* α-cristobalite SiO2(101) at a single-silanol coverage of 4.9 groups/nm², etch step (*O)3SiBr + HCl(g) → (*O)2SiBrCl + *OH (HCl breaking the Si-O back bond), 1.63 nm² supercell: r2SCAN+rVV10 (remark: not checked against measurements) reactant adsorption energy (negative if bound) -0.46 eV